First-principles data

Al3GaS4Se2 (Cm, no. 8) was studied in r2SCAN-L, where its volume equals 24.3 Å³/atom. Within PBEsol+D3(BJ), a N substitutional on S (N_S) in HgCdSTe (R3m, no. 160) (1 in every 7 substituted) (remark: doubtful: it includes the strain energy of another functional's geometry) is found to have a ΔE_sub of 2.80 eV. Within SevenNet-0 (machine-learned potential), KV2Br2Cl4 (C2) is found to have an E_form of -1.42 eV atom⁻¹. Cu2In2SiGeSe8 (C2) was studied in LDA (remark: doubtful: it includes the strain energy of another functional's geometry), where its energy relative to the composition-weighted average of CuInSiSe4 and CuInGeSe4 in their I-4 forms equals 1.545 meV per atom. Within HSE06+D3(BJ), a sheet of HfTeHI (R3m, no. 160) (layer number N = 1) is found to have a calculated min. direct gap of 2.650 eV and a harmonic average of the effective mass of holes over crystal directions of 0.614 m₀. A La substitutional on U (La_U) in UCu2Si2 (I4/mmm, no. 139) (1 in every 5 substituted) was studied in HSE06, where its DOS near E_F (about ±0.4 eV) equals 0.275 states/eV per atom, its degree of spin polarisation around E_F equals 37.12 %, its cell spin magnetic moment equals 10.91 Bohr magnetons and its largest local spin magnetic moment μ_spin equals 2.462 Bohr magnetons. A Ga substitutional on Zn (Ga_Zn) in BaLaZn2Si2 (P-3m1, no. 164) (1 in every 8 substituted) was studied in r2SCAN, where its DOS near E_F (about ±0.4 eV) equals 0.457 states/eV per atom. The (001) surface of RhSb (Pnma) (15.8 Å film) was studied in r2SCAN, where its vacuum work function equals 4.68 eV. Within r2SCAN, RbPO2H2 (Pnma, no. 62) is found to have a calculated width of the largest electronic gap close to E_F of 5.778 eV and a calculated HOMO-LUMO energy gap ΔE_HL of 5.778 eV. MnCoNi2 (I4/mmm) was studied in HSE06, where its DOS near E_F (about ±0.2 eV) equals 0.387 states/eV per atom, its degree of spin polarisation around E_F equals -47.31 % and its largest local spin magnetic moment μ_spin equals 3.730 Bohr magnetons. Within MS-PBEl, the (110) surface of Ca2LaY (P4mm) (5.3 Å film) (remark: doubtful) is found to have a DOS near E_F (about ±0.2 eV) of 1.498 states/eV per atom. The (100) surface of SrScSn (P4/nmm, no. 129) (film 7.2 angstroms in thickness) was studied in r2SCAN, where its DOS near E_F (about ±0.2 eV) equals 1.370 states/eV per atom. Within PBEsol, Sc2InS (R-3m, no. 166) is found to have a single-crystal elastic constant C13 of 61.85 GPa, a single-crystal elastic constant C33 of 139.9 GPa, a single-crystal elastic constant C44 of 58.85 GPa, a Poisson's ratio ν_H in the Hill approximation of 0.262, a polycrystalline longitudinal sound velocity of 5.448 km/s and a shear sound speed (polycrystalline) of 3.093 km/s. Sr2Na4Se3S (Cm) was studied in PBEsol+D3(BJ), where its calculated band gap equals 2.52 eV. Within BEEF-vdW, a neutral Mg vacancy (V_Mg) in CaMgIn (P31m, no. 157) (supercell size: 27 atoms, reference: pure elements) (remark: doubtful: it includes the strain energy of another functional's geometry) is found to have an E_f of 1.16 eV. The (100) surface of WCo3 (Pmmn, no. 59) (film 8.1 angstroms in thickness) was studied in PBEsol, where its vacuum work function equals 5.17 eV.